Computed values

[r2SCAN + spin-orbit coupling] NbCrMnAl (space group F-43m): magnetization due to electron spin = 0.63 T
[r2SCAN + spin-orbit coupling] CrRhAl2 (space group Fm-3m, cubic): magnetization due to electron spin = 0.69 T
[r2SCAN + spin-orbit coupling] CrFeSb (space group F-43m, cubic): magnetization due to electron spin = 0.23 T
[r2SCAN + spin-orbit coupling] ZrFeSi (space group P4/nmm, tetragonal): magnetization due to electron spin = 0.59 T
[r2SCAN + spin-orbit coupling] Ni3Mn3S8 (space group R-3m, rhombohedral): magnetization due to electron spin = 0.37 T
[r2SCAN + spin-orbit coupling] Ni3CoS4 (space group P-43m): magnetization due to electron spin = 0.13 T
[r2SCAN + spin-orbit coupling] K2MoF6 (space group P-3m1, trigonal): magnetization due to electron spin = 0.17 T
[r2SCAN + spin-orbit coupling] Sr2MnTiO6 (space group Pm-3m, cubic): magnetization due to electron spin = 0.15 T
[r2SCAN + spin-orbit coupling] Th6Mn23-type Lu6Fe23 (space group Fm-3m): magnetization due to electron spin = 1.49 T
[r2SCAN + spin-orbit coupling] MnFe3 (space group I4/mmm, tetragonal): magnetization due to electron spin = 1.83 T